DFT results

We ran r2SCAN on Ca2PbSnO6 (space group P21/c) (remark: doubtful) and found that its m_h* (harmonic average over directions) is 2.254 mₑ.
We ran PBEsol on GeHfO4 (space group Cmmm) and found that its m_h* (harmonic average over directions) is 1.677 mₑ, its isotropic shear modulus μ (Hill approximation) is 115.4 GPa, its E_Hill is 297.1 GPa, its Poisson's ratio ν_H in the Hill approximation is 0.287 and its v_L (polycrystal) is 6.997 km s⁻¹.
We ran HSEsol on Pb3WO6 (space group C2/m) and found that its m_h* (harmonic average over directions) is 0.538 mₑ, its isotropic shear modulus μ (Hill approximation) is 28.78 GPa, its E_Hill is 77.56 GPa, its maximum zone-centre vibrational frequency of the computational cell is 817.9 cm-1, its Poisson's ratio ν_H in the Hill approximation is 0.347 and its v_L (polycrystal) is 3.524 km s⁻¹.
When In3GaS4 (space group R3m) is calculated with SG4, the m_h* (harmonic average over directions) is 0.325 mₑ.